We ran PBE+D3(BJ) on PbMnI4 [R-3m, #166] (biaxial ε_∥ = +1%, (0001) plane) and found that its largest local magnetic moment (spin contribution) is 4.482 Bohr magnetons, its strain energy per atom is 0.923 meV atom⁻¹ and its direction-averaged in-plane stress σ_ip (positive for tension) is 0.399 GPa.
We ran GGA-PBEsol on Li2TaSbO6 [R3, #146] and found that its E_form is -2.28 eV per atom.
When CdZnAsI [R3m, #160] (biaxially strained by -3% in the (0001) plane, cell otherwise fixed) is calculated with GGA-PBEsol, the strain energy per atom is 21.21 meV atom⁻¹ and the direction-averaged in-plane stress σ_ip (positive for tension) is -3.825 GPa.
When KGe3P3 [Pmc2_1, #26] is calculated with GGA-PBE, the calculated energy gap is 1.02 eV.